Na3ReO5 (#152) by r²SCAN (remark: signs depend on the cell's orientation) -> piezoelectric constant d11 7.5 pC/N, piezoelectric constant d14 -4.9 pC/N
wurtzite-stannite Cu2HgGeS4 by r²SCAN (remark: signs depend on the cell's orientation) -> piezoelectric constant d15 10.2 pC/N, piezoelectric constant d24 4.3 pC/N, piezoelectric constant d31 1.9 pC/N, piezoelectric constant d32 3.3 pC/N, piezoelectric constant d33 -4.2 pC/N
BaAg2SiSe4 (#23) by r²SCAN+rVV10 and r²SCAN (remark: signs depend on the cell's orientation) -> piezoelectric constant d14 -0.4 pC/N, piezoelectric constant d25 8.4 pC/N, piezoelectric constant d36 1.0 pC/N
SrZnO2 (#152) by r²SCAN (remark: signs depend on the cell's orientation) -> piezoelectric constant d11 19.5 pC/N, piezoelectric constant d14 2.6 pC/N
Ca3In2O6 (#26) by r²SCAN (remark: signs depend on the cell's orientation) -> piezoelectric constant d15 0.3 pC/N, piezoelectric constant d24 -1.4 pC/N, piezoelectric constant d31 2.0 pC/N, piezoelectric constant d32 0.3 pC/N, piezoelectric constant d33 -6.8 pC/N
MgPtO3 (R3c) by r²SCAN (remark: signs depend on the cell's orientation) -> piezoelectric constant d15 -1.9 pC/N, piezoelectric constant d22 -1.2 pC/N, piezoelectric constant d31 -1.7 pC/N, piezoelectric constant d33 2.8 pC/N
PtSeS (#156) by r²SCAN+rVV10 and r²SCAN (remark: signs depend on the cell's orientation) -> piezoelectric constant d15 -11.2 pC/N, piezoelectric constant d22 1.9 pC/N, piezoelectric constant d31 2.3 pC/N, piezoelectric constant d33 -24.4 pC/N
GaPO4 (#20) by r²SCAN (remark: signs depend on the cell's orientation) -> piezoelectric constant d14 -7.1 pC/N, piezoelectric constant d25 -7.3 pC/N, piezoelectric constant d36 -3.2 pC/N
InGaAlSb3 (#44) by r²SCAN+rVV10 and r²SCAN (remark: signs depend on the cell's orientation) -> piezoelectric constant d15 -3.9 pC/N, piezoelectric constant d24 3.4 pC/N, piezoelectric constant d31 -1.8 pC/N, piezoelectric constant d32 1.8 pC/N, piezoelectric constant d33 0.0 pC/N
Ni2GaS3 (#9) by r²SCAN+U and PBEsol+U (remark: signs depend on the cell's orientation) -> piezoelectric constant d31 0.6 pC/N, piezoelectric constant d32 -0.5 pC/N, piezoelectric constant d33 1.8 pC/N, piezoelectric constant d35 -0.4 pC/N
Gd3Y5O12 (#1) by r²SCAN and HSE06 (remark: signs depend on the cell's orientation) -> piezoelectric constant d11 0.1 pC/N, piezoelectric constant d12 0.0 pC/N, piezoelectric constant d13 0.0 pC/N, piezoelectric constant d14 0.0 pC/N, piezoelectric constant d15 0.1 pC/N, piezoelectric constant d16 0.0 pC/N
rhombohedral Ca3SiO5 by r²SCAN (remark: signs depend on the cell's orientation) -> piezoelectric constant d15 3.2 pC/N, piezoelectric constant d22 1.2 pC/N, piezoelectric constant d31 2.3 pC/N, piezoelectric constant d33 -5.6 pC/N
TeSO4 (Cc) by r²SCAN (remark: signs depend on the cell's orientation) -> piezoelectric constant d31 30.1 pC/N, piezoelectric constant d32 -13.9 pC/N, piezoelectric constant d33 -23.8 pC/N, piezoelectric constant d35 -124 pC/N
CaLaCrTiO6 (#7) by r²SCAN+U and HSE06 (remark: signs depend on the cell's orientation) -> piezoelectric constant d11 1.6 pC/N, piezoelectric constant d12 -0.9 pC/N, piezoelectric constant d13 -0.9 pC/N, piezoelectric constant d15 -2.0 pC/N, piezoelectric constant d24 0.9 pC/N, piezoelectric constant d26 0.1 pC/N
SrHfGe2O7 (#5) by r²SCAN (remark: signs depend on the cell's orientation) -> piezoelectric constant d34 -11.3 pC/N, piezoelectric constant d36 3.2 pC/N
Mn2FeGaO6 (P1) by r²SCAN+U and HSE06 (remark: signs depend on the cell's orientation) -> piezoelectric constant d21 3.5 pC/N, piezoelectric constant d22 -2.0 pC/N, piezoelectric constant d23 2.3 pC/N, piezoelectric constant d24 -20.4 pC/N, piezoelectric constant d25 -0.1 pC/N, piezoelectric constant d26 -2.8 pC/N